Ba2InTe4 (P21/m)
functional: TASK
remark: doubtful
density of states N(E) averaged over approximately E_F ± 0.4 eV: 0.017 states/eV per atom

Mg3TiZn8 (P3m1), In_{Mg} defect (next to 4 Mg and 12 Zn), on 1 of 9 sublattice sites
functional: r²SCAN+SOC
density of states N(E) averaged over approximately E_F ± 0.4 eV: 0.469 states/eV per atom

Ti2InS (R3m), V_{In}^{0} defect, periodic cell with 28 atoms
functional: r²SCAN+D3(BJ)-ATM
density of states N(E) averaged over approximately E_F ± 0.4 eV: 0.786 states/eV per atom

Ca2Sc3Se6 (C2/m)
functional: PBEsol
density of states N(E) averaged over approximately E_F ± 0.4 eV: 0.324 states/eV per atom
shear modulus (VRH average): 36.86 GPa
VRH-averaged elastic modulus E: 90.57 GPa
Poisson's ratio ν_H in the Hill approximation: 0.229
longitudinal wave velocity of the polycrystalline aggregate: 4.864 km s⁻¹
transverse wave speed c_T in a polycrystalline solid: 2.885 km s⁻¹

Y6FeIn2 (P-62m)
functional: HISS
density of states N(E) averaged over approximately E_F ± 0.4 eV: 0.535 states/eV per atom
spin polarisation in the vicinity of the Fermi level: 35.70 %
maximum atom-resolved spin moment: 2.693 μ_B

ZrPt4Pd (Cmcm)
functional: r2SCAN
density of states N(E) averaged over approximately E_F ± 0.4 eV: 0.585 states/eV per atom

Zr8In2C3N3 (P-3m1), Zr_{In}^{0} defect, periodic cell with 48 atoms
functional: vdW-DF-cx
density of states N(E) averaged over approximately E_F ± 0.4 eV: 0.357 states/eV per atom

Mg3YCu8 (Cm), Mn_{Cu} defect (site 1 of 4), on 1 of 24 sublattice sites
functional: HSE12
density of states N(E) averaged over approximately E_F ± 0.4 eV: 0.358 states/eV per atom
spin polarisation in the vicinity of the Fermi level: 0.86 %
net spin magnetisation per cell: 4.898 μ_B
maximum atom-resolved spin moment: 4.351 μ_B